ordered AlP0.5As0.5 (P21/m) / GAM / longitudinal speed of sound in a polycrystal: 6.489 km/s / transverse speed of sound in a polycrystal: 3.852 km/s / elastic Debye temperature: 447.7 K
SBr (Aea2) / HSE06+D3 / lowest optical phonon at the zone centre (negative if imaginary): 16.58 cm⁻¹
KHS (P21/m), (001) in-plane biaxial strain of +2.4% / BEEF-vdW / volume: 25.8 Å³/atom
Hf2TiS3Se2Te (Cm) / rVV10 / density of states within about 0.4 eV of the Fermi level: 0.338 states/eV per atom / shear modulus (Hill average): 20.30 GPa / Young's modulus (Hill average): 50.69 GPa / highest zone-centre vibration of the computed cell: 318.6 cm⁻¹ / energy of mixing from Hf3S3Se2Te and Ti3S3Se2Te in the Cm structure: 24.60 meV/atom / Poisson's ratio (Hill average): 0.249